r²SCAN+rVV10 run on polar orthorhombic (Pca21) HfO2 with Gd on 3.12% of the cation sites and Nb on 3.12% of the cation sites, stress-free, one quasi-random Hf30GdNbO64 cell finished: ⟨Z*⟩ of Gd = 4.06 e, ⟨Z*⟩ of Hf = 5.22 e, ⟨Z*⟩ of Nb = 6.15 e, ⟨Z*⟩ of O = -2.61 e
r²SCAN+rVV10 run on t-phase (P42/nmc) Hf0.5Zr0.5O2 with Gd and Ga dopants on 3.12% and 3.12% of the cation sites and compensating vacancies on 1.56% of the O sublattice, stress-free, one quasi-random Hf15Zr15GdGaO63 cell (remark: the tetragonal cell is distorted, and is tetragonal only on average) finished: ⟨Z*⟩ of Gd = 4.04 e, ⟨Z*⟩ of Hf = 5.26 e, ⟨Z*⟩ of Zr = 5.34 e, ⟨Z*⟩ of Ga = 3.27 e, ⟨Z*⟩ of O = -2.64 e
r²SCAN+rVV10 run on polar orthorhombic HfO2 (space group 29) with cation-site Gd at 6.25% and compensating O vacancies on 1.56% of the O sublattice, (111) film at +1% biaxial strain, one quasi-random Hf30Gd2O63 cell finished: ⟨Z*⟩ of Gd = 4.01 e, ⟨Z*⟩ of Hf = 5.17 e, ⟨Z*⟩ of O = -2.59 e
r²SCAN+rVV10 run on HfO2:Gd,Nb (6.25 and 6.25 cat%, respectively) in the monoclinic P21/c phase, stress-free, one quasi-random Hf28Gd2Nb2O64 cell finished: ⟨Z*⟩ of Gd = 4.00 e, ⟨Z*⟩ of Hf = 5.17 e, ⟨Z*⟩ of Nb = 6.18 e, ⟨Z*⟩ of O = -2.58 e
r²SCAN+rVV10 run on polar orthorhombic HfO2 (space group Pca2_1) with 3.12% of the cations replaced by Gd and 1.56% of the anions replaced by F, stress-free, one quasi-random Hf31GdO63F cell finished: ⟨Z*⟩ of Gd = 4.03 e, ⟨Z*⟩ of Hf = 5.19 e, ⟨Z*⟩ of O = -2.59 e, ⟨Z*⟩ of F = -1.56 e
r²SCAN+rVV10 run on cation-anion co-doped m-Hf0.5Zr0.5O2 (P21/c), Gd on 3.12% of cation sites, F on 1.56% of anion sites, stress-free, one quasi-random Zr16Hf15GdO63F cell finished: ⟨Z*⟩ of Gd = 3.98 e, ⟨Z*⟩ of Hf = 5.17 e, ⟨Z*⟩ of Zr = 5.25 e, ⟨Z*⟩ of O = -2.60 e, ⟨Z*⟩ of F = -1.53 e
r²SCAN+rVV10 run on polar orthorhombic Hf0.5Zr0.5O2 (space group 29) with cation-site Gd at 6.25% and compensating O vacancies on 1.56% of the O sublattice, (001) film at -3% biaxial strain, one quasi-random Hf15Zr15Gd2O63 cell finished: ⟨Z*⟩ of Gd = 4.09 e, ⟨Z*⟩ of Hf = 5.23 e, ⟨Z*⟩ of Zr = 5.31 e, ⟨Z*⟩ of O = -2.64 e
r²SCAN+rVV10 run on t-phase (P42/nmc) HfO2 with Gd and Si dopants on 12.5% and 6.25% of the cation sites and compensating vacancies on 3.12% of the O sublattice, stress-free, one quasi-random Hf26Gd4Si2O62 cell (remark: the tetragonal cell is distorted, and is tetragonal only on average) finished: ⟨Z*⟩ of Gd = 4.00 e, ⟨Z*⟩ of Hf = 5.17 e, ⟨Z*⟩ of Si = 3.76 e, ⟨Z*⟩ of O = -2.55 e